At the r2SCAN+SOC level, rhombohedral InCu$_2$Ba(11$\bar{2}$0) (space group R$\bar{3}$m, No. 166) (9.0 Å film) shows a surface energy per unit area of 0.80 J m⁻².
According to HSE06, Pb substituting for Sn (site 4 of 5) in Sn5Ge3O8 (space group Pmm2) (1 in 10) (remark: doubtful: it includes the strain energy of another functional's geometry) has a substitutional energy of 0.29 eV.
According to LDA, trigonal InZn$_6$SrBa (space group P3m1, No. 156) has a DOS within ~0.4 eV of E$_F$ of 0.495 states/eV per atom.
At the HSE06 level, a $\mathrm{Pd_{Au}}$ center in orthorhombic Ag$_2$Au (space group Immm, No. 71) (1 in 9) shows a substitutional energy of -0.37 eV.
According to r2SCAN, Hf substituting for Tl in Na2TlFeO4 (space group P2/m) (1 in 4) (remark: doubtful) has a total spin magnetic moment of the cell of 0.001 μB and a largest atomic spin magnetic moment of 3.960 μB.
At the r2SCAN level, a neutral $\mathrm{He_{i}}$ center in orthorhombic MnCrSb$_2$O$_8$ (space group Cmmm, No. 65) (24-atom cell) (remark: not the ground state) shows a total spin magnetic moment of the cell of 14 μB and a largest atomic spin magnetic moment of 3.474 μB.
According to HISS, Ge substituting for Mn (site 1 of 2) in Mn4CrSe8 (space group R-3m) (1 in 8) has a total spin magnetic moment of the cell of 31 μB and a largest atomic spin magnetic moment of 4.536 μB.
At the HSE06 level, HfZr2PdNiCuAl3 (space group Pm) shows a volume of 16.6 A^3/atom.
According to PBEsol, tetragonal InPd$_2$Pu$_2$(100) (space group P4/mbm, No. 127) (7.4 Å film) (remark: not the ground state) has a work function φ of 3.11 eV.
According to PET-MAD-S 1.6 (machine-learned potential), a neutral La-on-Sr antisite in Sr2Ca3LaTe6 (space group C2/m) (36-atom cell, from the pure elements) has an energy of formation of 0.95 eV.
According to SevenNet-0 (machine-learned potential), cubic FeCrVSi (space group F$\bar{4}$3m, No. 216) has a softest optical mode frequency at q = 0 (negative if unstable) of -59.26 cm^-1.
At the r2SCAN level, Se substituting for N (site 5 of 7) in InGa2Al4N7 (space group R3m) (1 in 21) shows a unit cell dimension a of 3.194 Å, a lattice constant c of 56.05 Å, an average distance from the dopant site to its 4 nearest neighbors of 2.431 Å and a relative change in mean atomic volume of 3.549 %.